Calculations on Cl on O's site in amorphous In-Ga-Zn oxide (In:Ga:Zn = 1:4:1) (mean over sites) with HSE (remark: a learned potential made the glass; not checked against measurements; the sites that gave a value needn't be typical; some of the neutral vacancies are shallow in r2SCAN, and may ionise in a larger cell) yield a Fermi level, counted upwards from the conduction band minimum, at which the ion takes two electrons and parts into a neutral O vacancy and a distant ion (charge +1) of 0.30 eV.

Calculations on F on O's site in amorphous InGaZnO4 (at an O site originally bonded to Ga at 1.82 Å, In at 2.10 Å, In at 2.11 Å) with HSE06 (relaxed in HSE06) (remark: a learned potential made the glass; not checked against measurements; one site in one model) yield a Fermi level, counted upwards from the conduction band minimum, at which the ion takes two electrons and parts into a neutral O vacancy and a distant ion (charge +1) of 0.57 eV.